a-Si0.5Ba0.25P0.25O1.875 / r²SCAN (remark: a learned potential made the glass) / static dielectric constant 7.01
a-Si0.45Al0.4Ti0.15O1.8 / r²SCAN (remark: a learned potential made the glass) / static dielectric constant 6.35
a-Zn0.75W0.13In0.12O1.32 / r²SCAN (remark: a learned potential made the glass) / static dielectric constant 15.5
a-La0.52Y0.33Sc0.15O1.5 / r²SCAN (remark: a learned potential made the glass) / static dielectric constant 22.7
a-Si0.78Al0.22O1.89 / r²SCAN (remark: a learned potential made the glass) / static dielectric constant 4.40
amorphous Hf68Al17Y15 oxide / r²SCAN (remark: a learned potential made the glass) / static dielectric constant 16.8
a-Al0.4Ti0.38La0.22O1.69 / r²SCAN (remark: a learned potential made the glass) / static dielectric constant 17.1
a-Hf0.42La0.3Ti0.19Y0.09O1.805 / r²SCAN (remark: a learned potential made the glass) / static dielectric constant 21.9